First-principles data

[r2SCAN+D3(BJ)] In2GaSe3 (space group P1): mean electron effective mass = 0.13 electron masses
[rev-vdW-DF2] BN (space group P-6m2), sheet, 1 layer: mean electron effective mass = 0.96 electron masses
[WC] YGaO3 (space group R3c): mean electron effective mass = 0.45 electron masses
[r2SCAN+rVV10] ordered Mg0.5Zn0.5I2 (space group P2/m): mean electron effective mass = 0.52 electron masses
[RPBE] GaScAl2O6 (space group R3): mean electron effective mass = 0.47 electron masses
[PBE] MgSiO3 (space group C2/m): mean electron effective mass = 0.42 electron masses
[optB88-vdW] Cu3AgO2 (space group R-3m): mean electron effective mass = 1.03 electron masses
[PBEsol+D3] CsRbS3 (space group Cmc21): mean electron effective mass = 0.59 electron masses
[rev-vdW-DF2] Hf2ZrS2Se4 (space group Cm) (remark: doubtful): mean electron effective mass = 0.43 electron masses
[LAK] SnSSe (space group P3m1): mean electron effective mass = 0.35 electron masses
[r2SCAN] Cs2ZnCl4 (space group P2_1/m): mean electron effective mass = 0.45 electron masses
[non-SCC DFTB+LJ (tight binding)] 3R-MoS2 (space group R3m), sheet, 3 layers: mean electron effective mass = 0.60 electron masses
[PBE+D3(BJ)] ordered GaTe0.5Se0.5 (space group P3m1), 2D sheet, number of layers: 3: mean electron effective mass = 0.13 electron masses
[PBE] Pb2LaNbS6 (space group Pmm2) (remark: doubtful: the gap is so narrow that the bands may be inverted): mean electron effective mass = 0.38 electron masses
[r2SCAN] ScYSi2O7 (space group C2): mean electron effective mass = 1.92 electron masses
[PBE] Ba2CaPbZr4O12 (space group I4/mmm): mean electron effective mass = 0.52 electron masses
[PBE+D3(BJ)] PtS2 (space group P-3m1), sheet, 3 layers: mean electron effective mass = 0.37 electron masses
[r2SCAN+D4] B3PN2 (space group Cmc2_1): mean electron effective mass = 0.38 electron masses
[PBEsol] ordered Sn0.5Si0.25Ge0.25O2 (space group C2): mean electron effective mass = 0.46 electron masses
[GLLB-SC] Sr2CaF6 (space group P-3m1): mean electron effective mass = 0.58 electron masses
[LDA] BaPbN2C2S2Cl2 (space group Pm): mean electron effective mass = 0.80 electron masses
[PBEsol] Y3InGa2N6 (space group Cm): mean electron effective mass = 0.17 electron masses
[PBE] InAlO3 (space group R3c): mean electron effective mass = 0.27 electron masses
[PBE] NaYZnN2 (space group I4mm): mean electron effective mass = 0.68 electron masses